CsTa2RuTe3 [P21/m, No. 11] by r2SCAN meta-GGA → intraband plasma frequency for a-axis polarisation 0.14 eV, plasma frequency along the b axis 2.48 eV, ωp (E ∥ c) 0.16 eV, Drude plasma frequency anisotropy ratio at the r2SCAN level (largest over second largest of the three axes) 8.3
Ga3N2O2F11 [P-1, No. 2] by HSE06 hybrid DFT → computed min. direct gap 5.16 eV
Na2TaNbO4 [P-6m2, No. 187], temperature: 300 by r2SCAN meta-GGA → lattice thermal conductivity κL in the c direction at 300 K from the phonon BTE with the r2SCAN functional 3.93 W/(m K)
In2AlS4 [Fd-3m, No. 227] by r2SCAN meta-GGA → minimum plasma energy over polarizations 3.69 eV, intermediate-to-maximum principal plasma frequency ratio 1, planar-surface αs 63 %, daylight transmittance at a film thickness of 10 nm 93 %, LSPR quality factor −ε′/ε″ (λ = 633 nm) 0.00, optical reflectivity at a wavelength of 633 nm 6 %
germanium selenide [P63mc, No. 186] by HSEsol → static dielectric constant ε0 7.9
Ti2Nb3Co4CuSi5 [I-4m2, No. 119] by r2SCAN meta-GGA → ΔHf -0.61 eV/atom
Ba3Sc4O9 [R-3] by r2SCAN meta-GGA → r2SCAN high-frequency relative permittivity 4.33
sodium iodate [Pnma, No. 62], (110) surface plane by r2SCAN meta-GGA → ionization energy 6.63 eV
V7SbO20 [P1, No. 1] by r2SCAN+rVV10 → computed electronic band gap 1.70 eV
CuV3O8 [P-1] by DFT (PBEsol) → ΔHf -2.08 eV/atom
beta-lithium gallate, wavelength: 193, thickness: 1200, diameter: 40, bias: 3, gap: HSE06, bands: semilocal by a photodiode's simulation (drift-diffusion, with HSE06's gap and AMSET on r2SCAN's bands) → photodetector bandwidth 18.79 GHz, QE at 193 nm 100 %, bandwidth-efficiency product 18.79 GHz, saturation current density J_sat 1530.1 A/cm²
NdBi2 [Cmce, No. 64] by r2SCAN+rVV10 → calculated density 9.85 g/cm3, energy relative to the most stable decomposition products 18 meV per atom, total DOS at the Fermi energy 0.29 per eV per atom
Cu4Ti3O8 [R32, No. 155] by r2SCAN+U → ΔHf -2.12 eV/atom
LaAcTc2O10 [P-4m2, No. 115] by HSE06 hybrid DFT → computed electronic band gap 2.94 eV
AgAsSe2 [R-3, No. 148] by HSE06 with spin-orbit coupling → computed electronic band gap 1.60 eV [measured: AgAsSe2 (rocksalt (B1), Fm-3m): band gap 0.9 eV]
Sc4Zr5 [P6/mmm, No. 191] by r2SCAN meta-GGA → modulus of rigidity (G) 51 GPa, Young's modulus 125 GPa
Co5Ga8 [P4/mmm, No. 123], wavelength: 555, thickness: 10 by r2SCAN meta-GGA → CIELAB yellow-blue coordinate b* 0.0, chroma C* 4, planar-surface αs 48 %, daylight transmittance at a film thickness of 10 nm 39 %, bandwidth of hyperbolic dispersion 0.00 eV, polarised reflectance contrast ΔR at 555 nm 2 points
LiIn4Se5 [I4/m, No. 87] by r2SCAN meta-GGA → computed electronic band gap 0.00 eV
Mg3FeO4 [Pm-3m, No. 221] by r2SCAN+U → ΔHf -2.63 eV/atom
TaBS [P-3m1, No. 164] by r2SCAN meta-GGA → calculated density 8.48 g/cm3, cohesive energy 6.73 eV/atom, total DOS at the Fermi energy 0.16 per eV per atom
LuHf3C4 [Cmmm, No. 65] by r2SCAN meta-GGA → magnetization M 0.00 Bohr magnetons per atom
Ba3AgHgSb3 [P-6, No. 174] by r2SCAN meta-GGA → bulk modulus B 35 GPa
BaCd2Zn4 [I4/mmm] by r2SCAN meta-GGA → volume 20.7 Å3/atom
cubic cadmium selenide [F-43m, No. 216], carriers: holes by a thermal average over PBEsol's bands (fitted to HSE06's, with spin-orbit coupling) → conductivity effective mass of holes from the HSE06 band structure 0.766 m_0